Calculated properties

monoclinic FNSrZn [P2/c] by DFT-r2SCAN → mass density 4.27 g/cc, cohesive energy Ec 4.00 eV per atom
BaMgCdAs2 [P3m1] by DFT-HSE06 → calculated minimum direct band gap 1.26 eV
trigonal PtSe₂ (platinum diselenide) [P3̄m1], temperature: 300 by Boltzmann equation in PET-MAD, on a structure that the potential relaxed and DFT didn't → MLIP-BTE fraction of phonon thermal conductivity arising from intermode tunneling at 300 K 0.0 %, four-phonon scattering rate normalized to the total rate for heat-carrying phonons at 300 K (BTE with MLP force constants) 5 %, thermal-conductivity-weighted median phonon mean free path at 300 K from the BTE with a machine-learning interatomic potential 105.7 nm
reedmergnerite (BNaO₈Si₃) by DFT-HSE06 → calculated minimum direct band gap 7.39 eV